Calculated properties

Experimentally, Al0.5In0.5N (alloy, wurtzite, P63mc) has an optical gap of 2.56 eV (film, sputtered on sapphire, degenerate n-type 10^20-10^21 cm-3, Burstein-Moss shifted). We ran DD-r2SCANH on InAlN₂ (P3m1, no. 156) (ε_[11̄00] = +0.8%, uniaxial) and found that its calculated Eg (direct) is 2.391 eV. We ran hybrid DFT (HSE06) on scheelite-type CaZnF₄ and found that its calculated Eg (direct) is 7.757 eV. We ran B3PW91 on K2HfTeO6 (Fm-3m) (-2.4% uniaxial strain along [001]) and found that its calculated Eg (direct) is 4.674 eV. When Ba₂CdF₆ (Immm, no. 71) is calculated with hybrid DFT (HSE06), the calculated Eg (direct) is 6.869 eV.